amorphous Al2O3 with 7.2 OH/nm², MoO2Cl2 adsorbed on a full inhibitor layer of hexamethyldisilazane (bound by SiMe3(NHSiMe3) + H* → SiC3H9* + SiC3H11N; 2.7 per nm²), less one molecule per cell,, 1.11 nm² cell by r²SCAN+rVV10 (remark: not checked against measurements; one patch of a glass that a learned potential made; the slab has a lower form) → molecular adsorption energy (negative if bound) -1.25 eV
bare ruthenium(0001), bis(ethylbenzene)molybdenum adsorbed, 1.01 nm² cell by RPBE//r²SCAN+rVV10 (remark: not checked against measurements; a structure isn't fully relaxed; crowded by its periodic images; the adsorbed molecule has a nearly broken bond) → molecular adsorption energy (negative if bound) 0.80 eV
bare tungsten(110), dichlorobis(cyclopentadienyl)hafnium adsorbed on a full inhibitor layer of acetylacetone (enol) (bound by Hacac → C5H7O2* + ½ H2; 2.7 per nm²), less one molecule per cell,, 1.48 nm² cell by r²SCAN+rVV10 (remark: not checked against measurements) → molecular adsorption energy (negative if bound) -2.06 eV
amorphous SiO2 with 4.1 OH/nm², (1,3-cyclohexadiene)(p-cymene)ruthenium adsorbed on a full inhibitor layer of acetic acid (bound by AcOH + OH* → C2H3O2* + H2O; 3.4 per nm²), less one molecule per cell,, 1.45 nm² cell by optB88-vdW//r²SCAN+rVV10 (remark: not checked against measurements; one patch of a glass that a learned potential made; the slab has a lower form) → molecular adsorption energy (negative if bound) -1.21 eV